DFT results

We ran r2SCAN meta-GGA on the Pd₂Te₃ (10-11) surface (R-3m) (14.3 Å slab) and found that its surface energy is 0.57 J/m2.

When the (010) facet of ZrGeO₄ (zirconium germanate) (P2₁/c) (9.3 Å slab) is calculated with DFT-LDA (remark: doubtful: it includes the strain energy of another functional's geometry), the surface energy is 1.44 J/m2.

When the Sr₂ZnPAs (100) surface (Cmc2₁) (6.3 Å slab) is calculated with HSE06 hybrid DFT, the valence band maximum below the vacuum level is 3.83 eV.

When Ba₆Cu₃Al₂Ga₁₉ (P2) (widely separated impurity pair) is calculated with N12 (remark: doubtful), the density of electronic states g(E) within roughly 0.4 eV on either side of the Fermi level is 0.357 states/eV per atom.

We ran HSE06 hybrid DFT on the Sc₃GeS₂ (001) surface (Immm) (16.7 Å slab) and found that its WF is 2.48 eV.

We ran PET-MAD-S 1.6 (machine-learned potential) on the Y₂Sc₅N₇ (100) surface (C2/m) (10.2 Å slab) and found that its surface energy is 1.50 J/m2.

When Sr₂TiO₃F₂ (P4/nmm) is calculated with r2SCAN meta-GGA, the average electron effective mass is 0.90 m_0.

When SnPbS₂ (Pmmm) is calculated with DFT (PBEsol), the unit-cell edge length a is 4.104 Å, the lattice parameter b is 5.818 Å and the length of lattice vector c is 12.34 Å.

We ran MACE-MPA-0 (machine-learned potential) on the Ta₅Co (100) surface (C2/m) (9.6 Å slab) and found that its surface energy is 2.65 J/m2.

We ran DFT-LDA on the AgInBi (001) surface (Immm) (17.6 Å slab) (remark: doubtful) and found that its density of electronic states g(E) within roughly 0.2 eV on either side of the Fermi level is 0.440 states/eV per atom.

We ran HSE06 hybrid DFT on v_Nb⁰ (11-fold site) in Nb₅Ga₂Sb (I4/mcm) (calculated in a cell of 32 atoms) and found that its density of electronic states g(E) within roughly 0.4 eV on either side of the Fermi level is 0.364 states/eV per atom.

We ran MACE-MPA-0 (machine-learned potential) on Nb2Pt (I4/mcm) (remark: without LO-TO splitting) and found that its maximum zone-center phonon frequency (no LO-TO splitting) is 196 cm^-1.

We ran HSE06 hybrid DFT on a film, in (11-20) orientation, of KNaGe₂As₂ (approx. thickness 8 Å, Ag instead of the outermost Na) (remark: doubtful: the cells may differ in a second way, such as a distortion that only some of them made, so their differences needn't come from the stated change) and found that its valence band maximum below the vacuum level is 3.61 eV.

When IrSiTe (P2₁/c) is calculated with PET-OMAD-S+D3(BJ) (machine-learned potential), the E_f is -0.54 eV per atom.

When AlIn₂Ga₃PAs₅ (R3) is calculated with r2SCANh, the lowest photon energy hν with α ≥ 10 μm⁻¹ is 2.623 eV, the reflectivity R(λ = 589 nm) is 31.14 %, the refractive index at 589 nm is 3.518, the extinction coefficient at 589 nm is 0.154, the refractive index at 193 nm is 1.733 and the extinction coefficient at 193 nm is 2.951.

When Ga₄Fe₄N (I4/mmm) is calculated with r2SCAN meta-GGA (remark: doubtful: it includes the strain energy of another functional's geometry), the E_f is 0.33 eV per atom.

We ran GAM on Zn₃Al₂Te₆ (R3) and found that its average electron effective mass is 0.15 m_0.

We ran r2SCAN meta-GGA on Li_Cd in Cd₂SnO₄ (cadmium stannate) (Pbam) (on 1 of 8 sublattice sites) and found that its unit-cell edge length a is 5.547 Å, its lattice parameter b is 9.897 Å, its length of lattice vector c is 3.182 Å, its average distance from the dopant site to its 6 nearest neighbors is 2.312 Å and its volume change per atom is -1.653 %.

When the Sc₄CoSb (010) surface (C2/c) (12.2 Å slab) is calculated with HSE06 hybrid DFT, the theoretical E_gap is 0.00 eV.

When Bi₃S₄ (R-3m) is calculated with rVV10, the E_f is -0.41 eV per atom.

When Ba substituting for K (7-fold site) in K2HSBr (P21/m) (1 in 12) is calculated with r2SCAN meta-GGA (remark: doubtful: this method may have relaxed the cell to another structure than the given one), the net spin magnetic moment per cell is 1 Bohr magnetons and the largest local magnetic moment (spin contribution) is 0.311 Bohr magnetons.

When the Mg₃Y₃Pd₂Au (10-10) surface (P-62m) (12.9 Å slab) is calculated with r2SCAN meta-GGA, the density of electronic states g(E) within roughly 0.2 eV on either side of the Fermi level is 0.836 states/eV per atom.

When Ca₃Ga₅ (P2₁/m) is calculated with r2SCAN-L, the density of electronic states g(E) within roughly 0.4 eV on either side of the Fermi level is 0.296 states/eV per atom.

When Mn4GaC2As (P-6m2) is calculated with PET-OMat-S (machine-learned potential), the E_f is -0.14 eV per atom.